PBEsol gives RbAuICl in Cm (on the lattice of KAuICl) a static εr of 3.8. r2SCAN gives orthorhombic LiGaSTe in I212121 a static εr of 8.8.